Calculations on one impact of a neutral 35 eV Ar atom on a-SiO2 surface at a free OH coverage of 1.4 per nm² (incident along the normal, on a line that passes 0.34 Å from O 0.6 Å below the top and 1.46 Å from Si 1.2 Å below the top, slab at 0 K, depths below the host's highest atom, negative above it) with r2SCAN molecular dynamics (remark: one trajectory, not a mean; a learned potential made the glass) yield a projectile depth at 1 fs of -2.67 Å, a projectile depth at 6 fs of -2.02 Å, a projectile depth at 11 fs of -1.38 Å, a projectile depth at 16.5 fs of -0.74 Å, a projectile depth at 17.8 fs of -0.61 Å and a projectile depth at 25.4 fs of -0.08 Å.
With r2SCAN molecular dynamics, we obtain for one impact of a neutral 25 eV H atom on clean W(110) (incident along the normal, on a line that passes 0.87 Å from W at the top and 0.84 Å from W 2.1 Å below the top, slab at 0 K, depths below the host's highest atom, negative above it) (remark: one trajectory, not a mean; leaves out the loss to the electrons, which may be larger) a projectile depth at 55.2 fs of -2.63 Å.
With r2SCAN molecular dynamics, we obtain for one impact of a neutral 25 eV Ar atom on β-Si3N4(0001) with 6.0 NH2 and 6.0 NH groups per nm², F-substituted at 6.0 NH2 sites per nm² (incident along the normal, on a line that passes 0.14 Å from H 0.7 Å above the top and 0.53 Å from N 0.2 Å below the top, slab at 0 K, depths below the host's highest atom, negative above it) (remark: one trajectory, not a mean) a projectile depth at 1.2 fs of -3.64 Å, a projectile depth at 7.1 fs of -2.99 Å, a projectile depth at 13 fs of -2.35 Å, a projectile depth at 20 fs of -1.64 Å, a projectile depth at 27.8 fs of -1.04 Å and a projectile depth at 28.5 fs of -1.00 Å.
With r2SCAN molecular dynamics, we obtain for one impact of a neutral 50 eV Ar atom on unpassivated a-Al2O3 (incident along the normal, aimed at a point 0.1 Å from the highest Al atom, on a line that passes 0.10 Å from Al 0.5 Å below the top and 1.69 Å from O at the top, slab at 0 K, depths below the host's highest atom, negative above it) (remark: one trajectory, not a mean; a learned potential made the glass) a projectile depth at 0.8 fs of -3.37 Å, a projectile depth at 5 fs of -2.72 Å, a projectile depth at 9.2 fs of -2.07 Å, a projectile depth at 13.4 fs of -1.43 Å, a projectile depth at 18.6 fs of -0.73 Å and a projectile depth at 19.5 fs of -0.65 Å.
With r2SCAN molecular dynamics, we obtain for one impact of a neutral 25 eV Xe atom on Si(100)-(2×1), with one F on each dimer atom (incident along the normal, aimed at a point 0.1 Å from the highest Si atom, on a line that passes 0.59 Å from F 1.5 Å above the top and 0.10 Å from Si at the top, slab at 0 K, depths below the host's highest atom, negative above it) (remark: one trajectory, not a mean) a projectile depth at 1.3 fs of -5.09 Å, a projectile depth at 11.6 fs of -4.47 Å, a projectile depth at 22.4 fs of -3.82 Å, a projectile depth at 33.6 fs of -3.17 Å, a projectile depth at 36.1 fs of -3.05 Å and a projectile depth at 46.2 fs of -2.56 Å.
Calculations on one impact of a neutral 25 eV Ar atom on monolayer of WSe2 (incident along the normal, aimed at a point 0.1 Å from the middle of the widest gap between the top atoms, on a line that passes 1.81 Å from Se at the top and 1.94 Å from Se at the top, slab at 0 K, depths below the host's highest atom, negative above it) with r2SCAN molecular dynamics (remark: one trajectory, not a mean) yield a projectile depth at 38.2 fs of -0.10 Å, a projectile depth at 81.4 fs of 0.38 Å, a projectile depth at 114.5 fs of -0.30 Å, a projectile depth at 135.7 fs of -0.96 Å, a projectile depth at 165.3 fs of -2.28 Å and a projectile depth at 178.7 fs of -2.93 Å.
With r2SCAN molecular dynamics, we obtain for one impact of a neutral 25 eV Ar atom on bare MgO(100) (incident along the normal, aimed at a point 0.1 Å from the highest Mg atom, on a line that passes 0.10 Å from Mg at the top and 0.09 Å from O 2.1 Å below the top, slab at 0 K, depths below the host's highest atom, negative above it) (remark: one trajectory, not a mean) a projectile depth at 61.1 fs of -1.11 Å, a projectile depth at 83.2 fs of -1.70 Å, a projectile depth at 100.2 fs of -2.37 Å, a projectile depth at 115.2 fs of -3.00 Å, a projectile depth at 130.1 fs of -3.63 Å and a projectile depth at 145.1 fs of -4.26 Å.
With r2SCAN molecular dynamics, we obtain for one impact of a neutral 25 eV Ar atom on WS2 monolayer (incident along the normal, on a line that passes 0.49 Å from S at the top and 1.42 Å from W 1.6 Å below the top, slab at 0 K, depths below the host's highest atom, negative above it) (remark: one trajectory, not a mean) a projectile depth at 51.5 fs of -0.82 Å, a projectile depth at 70.4 fs of -1.33 Å, a projectile depth at 85.4 fs of -1.98 Å, a projectile depth at 99 fs of -2.62 Å and a projectile depth at 112.3 fs of -3.26 Å.
With r2SCAN molecular dynamics, we obtain for one impact of a neutral 35 eV Ar atom on Cl:Si0.5Ge0.5(100)-2×1 with one terminal Cl on each of the two atoms of every dimer (incident along the normal, aimed at a point 0.1 Å from the middle of the widest gap between the top atoms, on a line that passes 1.85 Å from Ge 1.2 Å below the top and 0.23 Å from Ge 2.5 Å below the top, slab at 0 K, depths below the host's highest atom, negative above it) (remark: the slab is thin for this impact; one trajectory, not a mean) a projectile depth at 1 fs of -4.56 Å, a projectile depth at 6 fs of -3.91 Å, a projectile depth at 11 fs of -3.26 Å, a projectile depth at 16 fs of -2.61 Å, a projectile depth at 21.1 fs of -1.96 Å and a projectile depth at 26.2 fs of -1.31 Å.
Calculations on one impact of a neutral 25 eV Ar atom on aminated m-HfO2(001) bearing 3.8 μ-NH2 and 3.8 μ-OH per nm² (incident along the normal, aimed at a point 0.1 Å from the highest Hf atom, on a line that passes 1.90 Å from H 1.2 Å above the top and 1.82 Å from N 0.4 Å above the top, slab at 0 K, depths below the host's highest atom, negative above it) with r2SCAN molecular dynamics (remark: one trajectory, not a mean) yield a projectile depth at 1.2 fs of -3.56 Å, a projectile depth at 7.1 fs of -2.91 Å, a projectile depth at 13 fs of -2.27 Å, a projectile depth at 19 fs of -1.63 Å, a projectile depth at 25.1 fs of -1.02 Å and a projectile depth at 32 fs of -0.61 Å.